First-principles data

Formula, Space group, Case, Theory, Surface energy per unit area [J/m2]
W2TaGeSi5, "I4mm, tetragonal", (105) slab, r2SCAN, 2.17
Be13MgTe14, "P3, trigonal", (12-30) slab, r2SCAN, 0.37